Computed values

* Pd4Te7Se (P3m1): GGA-PBEsol density of states within about 0.4 eV of the Fermi energy 0.459 states/eV per atom, modulus of rigidity (Hill average) 27.67 GPa, Hill-averaged Young's modulus 73.30 GPa, highest Γ-point phonon frequency of the simulation cell 189.3 1/cm, PdTe2–PdSe2 mixing energy (P-3m1 endmembers as reference) 4.586 meV/atom, Voigt-Reuss-Hill Poisson ratio ν_VRH 0.325
* monoclinic Y4PbGe7 (Cm): GGA-PBEsol (remark: doubtful) density of states within about 0.4 eV of the Fermi energy 0.452 states/eV per atom
* tetragonal rhodium monoboride (I4/mmm): MS-B86bl density of states within about 0.4 eV of the Fermi energy 0.376 states/eV per atom
* monoclinic ordered Mg0.5Cd0.5Ge2 (P2/m): HSEsol+SOC density of states within about 0.4 eV of the Fermi energy 0.209 states/eV per atom, MgGe2–CdGe2 mixing energy (R-3m endmembers as reference) 7.585 meV/atom
* triclinic MnCo2S4 (P-1): OFR2 (remark: not the ground state) density of states within about 0.4 eV of the Fermi energy 0.508 states/eV per atom, largest single-site spin moment (m_max) 1.592 μB
* W4Si3Ge5 (Imm2), at 15 GPa: optB88-vdW density of states within about 0.4 eV of the Fermi energy 0.204 states/eV per atom
* monoclinic arsenic (C2/m): optB88-vdW density of states within about 0.4 eV of the Fermi energy 0.128 states/eV per atom, highest Γ-point phonon frequency of the simulation cell 256.1 1/cm
* monoclinic La3Fe2Au2 (C2/m): OFR2 density of states within about 0.4 eV of the Fermi energy 0.949 states/eV per atom
* Ge4TeSSe6 (P3m1): r2SCAN+rVV10 density of states within about 0.4 eV of the Fermi energy 0.282 states/eV per atom, modulus of rigidity (Hill average) 15.70 GPa, Hill-averaged Young's modulus 41.03 GPa, highest Γ-point phonon frequency of the simulation cell 311.6 1/cm, Voigt-Reuss-Hill Poisson ratio ν_VRH 0.307
* Nb2Mo2V3CrC4 (I4mm): HSE density of states within about 0.4 eV of the Fermi energy 0.398 states/eV per atom, NbMoCr2C2–NbMoV2C2 mixing energy (P4mm endmembers as reference) -19.29 meV/atom
* orthorhombic PtPd2Zn (Pmmm): r²SCAN density of states within about 0.4 eV of the Fermi energy 0.788 states/eV per atom
* tetragonal Ca6Mg2Cu3Ag (I4mm): r2SCAN+SOC density of states within about 0.4 eV of the Fermi energy 0.693 states/eV per atom, Ca3MgAg2–Ca3MgCu2 mixing energy (P4/mmm endmembers as reference) 3.988 meV/atom
* hexagonal Ta2VN3 (P-62c): HSE03+SOC density of states within about 0.4 eV of the Fermi energy 0.169 states/eV per atom
* Nb4CN3 (Fmm2): optB86b-vdW density of states within about 0.4 eV of the Fermi energy 0.378 states/eV per atom
* rhombohedral Cu4Ni2Sn3Sb3 (R32), (11-20) in-plane biaxial strain of +2%: DFT-LDA density of states within about 0.4 eV of the Fermi energy 0.402 states/eV per atom, average of the two in-plane principal stresses (tension taken as positive) 2.939 GPa
* NbW (Imma): HSE density of states within about 0.4 eV of the Fermi energy 0.621 states/eV per atom
* monoclinic HfTa3Pd2Si4 (Cm): HSE density of states within about 0.4 eV of the Fermi energy 0.248 states/eV per atom, Hf2PdSi2–Ta2PdSi2 mixing energy (Immm endmembers as reference) -10.53 meV/atom
* tetragonal MoAlSb (I4mm): HSE density of states within about 0.4 eV of the Fermi energy 0.063 states/eV per atom
* orthorhombic BaMg2Cu2 (Fmmm): HSE density of states within about 0.4 eV of the Fermi energy 0.474 states/eV per atom
* Au3SnBiSb (Cmcm): r2SCAN+SOC density of states within about 0.4 eV of the Fermi energy 0.443 states/eV per atom
* orthorhombic Ca2Zn4B4ON (Cmmm): BEEF-vdW density of states within about 0.4 eV of the Fermi energy 0.241 states/eV per atom
* tetragonal ScTiZr6Cu4 (I4mm), (001) in-plane biaxial strain of -1.2%: r2SCAN+SOC density of states within about 0.4 eV of the Fermi energy 0.680 states/eV per atom
* orthorhombic AuAsS (Pnma): TM density of states within about 0.4 eV of the Fermi energy 0.123 states/eV per atom
* orthorhombic Mn6Mo2W (Fmmm): DFT-LDA (remark: doubtful) density of states within about 0.4 eV of the Fermi energy 1.572 states/eV per atom, spin polarisation near the Fermi level 28.45 %, largest single-site spin moment (m_max) 1.844 μB